Computed values

compound; case; theory; remark; quadrupole coupling C_Q of ¹⁷O [MHz]
low-density amorphous structure of InGaZnO4 at 4.75 grams per cubic centimetre; "O atom (bonded to 1 In and 2 Ga; 3.90 Å from the defect) at an O vacancy (charge +2; the missing O was bonded to 1 In and 1 Ga; nearest metals In at 2.4 Å, Ga at 2.5 Å, In at 3.0 Å, Ga at 3.3 Å and Zn at 3.3 Å)"; LAK on r2SCAN geometries; "such values missed their lab check; a learned potential made the glass; includes a lasting rearrangement of the glass"; 5.03